reaction Al(CH3)2* + ScBr3* → Al(CH3)2Br* + ScBr2* on the Al/Sc-terminated Al3Sc(111) surface / harmonic transition-state theory on RPBE//rev-vdW-DF2 (remark: the saddle is only one stage's, and another may be higher; a lower path, on which other bonds change too, may exist; DFT didn't follow the whole path) / log10 of the forward reaction rate per site in s⁻¹ at unit coverages and 200 °C -0.6 / log10 of the forward reaction rate per site in s⁻¹ at unit coverages and 300 °C 1.6 / log10 of the forward reaction rate per site in s⁻¹ at unit coverages and 400 °C 3.2 / log10 kb (s⁻¹ per site, unit coverages) at 300 °C 8.6
N_O in a-InGaZnO4 (cooling rate 270 K/ps), site-averaged / r²SCAN (remark: a learned potential made the glass; not checked against measurements, and a related check on crystals missed) / (+/-) thermodynamic transition level above the valence band edge 0.68 eV